derived from r²SCAN, and from the RPA on the lowest face (on RPBE's orbitals, with r²SCAN's relaxation) gives hexagonal Ta4Ni3 (P6/mmm) a shear modulus × atomic spacing / surface energy (RPA) of 12.1. derived from r²SCAN, and from the RPA on the lowest face (on RPBE's orbitals, with r²SCAN's relaxation) predicts that CsCl-type NiIn has a shear modulus × atomic spacing / surface energy (RPA) of 9.56.